Crystal; Space group; Method; Result
TaZnGa2; P4/mmm; DFT (r2SCAN); "mean atoms-in-molecules (AIM) charge on Ta 0.75 e; mean atoms-in-molecules (AIM) charge on Zn -0.15 e; mean atoms-in-molecules (AIM) charge on Ga -0.30 e"
LaPtAl2Si; #107; DFT (r2SCAN); "mean atoms-in-molecules (AIM) charge on La 1.50 e; mean atoms-in-molecules (AIM) charge on Pt -3.35 e; mean atoms-in-molecules (AIM) charge on Al 1.66 e; mean atoms-in-molecules (AIM) charge on Si -1.48 e"
BaZn2Ga; #166; DFT (r2SCAN); "mean atoms-in-molecules (AIM) charge on Ba 1.15 e; mean atoms-in-molecules (AIM) charge on Zn -0.33 e; mean atoms-in-molecules (AIM) charge on Ga -0.49 e"
ZnTa2N4; #227; DFT (r2SCAN); "mean atoms-in-molecules (AIM) charge on Zn 1.23 e; mean atoms-in-molecules (AIM) charge on Ta 2.64 e; mean atoms-in-molecules (AIM) charge on N -1.63 e"
Ba3Sb2O6; P-1; DFT (r2SCAN); "mean atoms-in-molecules (AIM) charge on Ba 1.59 e; mean atoms-in-molecules (AIM) charge on Sb 1.72 e; mean atoms-in-molecules (AIM) charge on O -1.37 e"
Sc2Cu; Pnma; DFT (r2SCAN); "mean atoms-in-molecules (AIM) charge on Sc 1.32 e; mean atoms-in-molecules (AIM) charge on Cu -2.64 e"
Pd7GaGe2; #139; DFT (r2SCAN); "mean atoms-in-molecules (AIM) charge on Pd -0.24 e; mean atoms-in-molecules (AIM) charge on Ga 0.66 e; mean atoms-in-molecules (AIM) charge on Ge 0.51 e"
K4HgP2; #166; r2SCAN+rVV10; "mean atoms-in-molecules (AIM) charge on K 0.76 e; mean atoms-in-molecules (AIM) charge on Hg -0.35 e; mean atoms-in-molecules (AIM) charge on P -1.33 e"
Zr10Ga3Sb3; #189; DFT (r2SCAN); "mean atoms-in-molecules (AIM) charge on Zr 1.05 e; mean atoms-in-molecules (AIM) charge on Ga -1.67 e; mean atoms-in-molecules (AIM) charge on Sb -1.82 e"
La5CoBi2; #55; r2SCAN+rVV10; "mean atoms-in-molecules (AIM) charge on La 1.05 e; mean atoms-in-molecules (AIM) charge on Co -1.84 e; mean atoms-in-molecules (AIM) charge on Bi -1.69 e"
Pd8BiP2; C2/m; DFT (r2SCAN); "mean atoms-in-molecules (AIM) charge on Pd -0.08 e; mean atoms-in-molecules (AIM) charge on Bi 0.54 e; mean atoms-in-molecules (AIM) charge on P 0.06 e"
Sr7Al4Ge9; #42; DFT (r2SCAN); "mean atoms-in-molecules (AIM) charge on Sr 1.36 e; mean atoms-in-molecules (AIM) charge on Al 1.25 e; mean atoms-in-molecules (AIM) charge on Ge -1.61 e"
(NH4)2H2P2O6; Pccn; r2SCAN+rVV10; "mean atoms-in-molecules (AIM) charge on N -1.21 e; mean atoms-in-molecules (AIM) charge on H 0.54 e; mean atoms-in-molecules (AIM) charge on P 3.03 e; mean atoms-in-molecules (AIM) charge on O -1.51 e"
RhPd6Zn5; #65; DFT (r2SCAN); "mean atoms-in-molecules (AIM) charge on Rh -0.19 e; mean atoms-in-molecules (AIM) charge on Pd -0.38 e; mean atoms-in-molecules (AIM) charge on Zn 0.50 e"
CdBeO2; Pna21; DFT (r2SCAN); "mean atoms-in-molecules (AIM) charge on Cd 1.21 e; mean atoms-in-molecules (AIM) charge on Be 1.76 e; mean atoms-in-molecules (AIM) charge on O -1.49 e"
La4NiAg3; #123; DFT (r2SCAN); "mean atoms-in-molecules (AIM) charge on La 1.26 e; mean atoms-in-molecules (AIM) charge on Ni -1.34 e; mean atoms-in-molecules (AIM) charge on Ag -1.23 e"
Zn3Sn; P-1; DFT (r2SCAN); "mean atoms-in-molecules (AIM) charge on Zn -0.01 e; mean atoms-in-molecules (AIM) charge on Sn 0.02 e"
Mo2TeSe3; #156; r2SCAN+rVV10; "mean atoms-in-molecules (AIM) charge on Mo 0.97 e; mean atoms-in-molecules (AIM) charge on Te -0.29 e; mean atoms-in-molecules (AIM) charge on Se -0.55 e"
Pd15Sn4Sb; P4/mmm; DFT (r2SCAN); "mean atoms-in-molecules (AIM) charge on Pd -0.27 e; mean atoms-in-molecules (AIM) charge on Sn 0.86 e; mean atoms-in-molecules (AIM) charge on Sb 0.66 e"
ScZrRuZn; #216; DFT (r2SCAN); "mean atoms-in-molecules (AIM) charge on Sc 1.52 e; mean atoms-in-molecules (AIM) charge on Zr 1.40 e; mean atoms-in-molecules (AIM) charge on Ru -2.06 e; mean atoms-in-molecules (AIM) charge on Zn -0.86 e"
K3LiZr2Te6; C2/m; r2SCAN+rVV10; "mean atoms-in-molecules (AIM) charge on K 0.78 e; mean atoms-in-molecules (AIM) charge on Li 0.90 e; mean atoms-in-molecules (AIM) charge on Zr 1.87 e; mean atoms-in-molecules (AIM) charge on Te -1.16 e"
CuZnGa4; #140; DFT (r2SCAN); "mean atoms-in-molecules (AIM) charge on Cu -0.41 e; mean atoms-in-molecules (AIM) charge on Zn 0.09 e; mean atoms-in-molecules (AIM) charge on Ga 0.08 e"
C13H13N3OS; #4; r2SCAN+rVV10; "mean atoms-in-molecules (AIM) charge on C 0.16 e; mean atoms-in-molecules (AIM) charge on H 0.16 e; mean atoms-in-molecules (AIM) charge on O -1.20 e; mean atoms-in-molecules (AIM) charge on N -1.00 e; mean atoms-in-molecules (AIM) charge on S -0.06 e"
GaIrS; #31; DFT (r2SCAN); "mean atoms-in-molecules (AIM) charge on Ga 0.70 e; mean atoms-in-molecules (AIM) charge on Ir -0.24 e; mean atoms-in-molecules (AIM) charge on S -0.46 e"
TmCuAl; #189; DFT (r2SCAN); "mean atoms-in-molecules (AIM) charge on Tm 1.48 e; mean atoms-in-molecules (AIM) charge on Cu -1.89 e; mean atoms-in-molecules (AIM) charge on Al 0.41 e"
LaYUO6; P-31c; DFT (r2SCAN); "mean atoms-in-molecules (AIM) charge on La 2.26 e; mean atoms-in-molecules (AIM) charge on Y 2.23 e; mean atoms-in-molecules (AIM) charge on U 2.96 e; mean atoms-in-molecules (AIM) charge on O -1.24 e"
CsBa2Nb3O10; P4/mmm; DFT (r2SCAN); "mean atoms-in-molecules (AIM) charge on Cs 0.91 e; mean atoms-in-molecules (AIM) charge on Ba 1.59 e; mean atoms-in-molecules (AIM) charge on Nb 2.81 e; mean atoms-in-molecules (AIM) charge on O -1.25 e"
Hf3CoTe; #11; DFT (r2SCAN); "mean atoms-in-molecules (AIM) charge on Hf 1.06 e; mean atoms-in-molecules (AIM) charge on Co -1.69 e; mean atoms-in-molecules (AIM) charge on Te -1.49 e"
Rb4I3Cl; #65; r2SCAN+rVV10; "mean atoms-in-molecules (AIM) charge on Rb 0.83 e; mean atoms-in-molecules (AIM) charge on I -0.82 e; mean atoms-in-molecules (AIM) charge on Cl -0.87 e"
SrBiMn2O6; #107; r2SCAN+U; "mean atoms-in-molecules (AIM) charge on Sr 1.64 e; mean atoms-in-molecules (AIM) charge on Bi 1.93 e; mean atoms-in-molecules (AIM) charge on Mn 1.92 e; mean atoms-in-molecules (AIM) charge on O -1.23 e"
BiTiTeO6; P-31c; DFT (r2SCAN); "mean atoms-in-molecules (AIM) charge on Bi 2.09 e; mean atoms-in-molecules (AIM) charge on Ti 2.28 e; mean atoms-in-molecules (AIM) charge on Te 2.95 e; mean atoms-in-molecules (AIM) charge on O -1.22 e"
K4OBrCl; #63; r2SCAN+rVV10; "mean atoms-in-molecules (AIM) charge on K 0.81 e; mean atoms-in-molecules (AIM) charge on O -1.51 e; mean atoms-in-molecules (AIM) charge on Br -0.85 e; mean atoms-in-molecules (AIM) charge on Cl -0.88 e"